First-principles data

Within DFT (PBEsol), a Co<sub>Si</sub> center in zinc-blende GeSi (ordered structure, neutral charge state with 1 unpaired electron) (remark: rough, as its electronic state depends on the k-points) is found to have a Co self-force constant along the softest principal axis of 12.1 eV/Å², an intermediate principal value of the onsite force-constant tensor Φ<sub>ii</sub> of the cobalt atom of 12.1 eV/Å² and an on-site spring constant k<sub>max</sub> of cobalt in the direction of greatest stiffness of 14.1 eV/Å².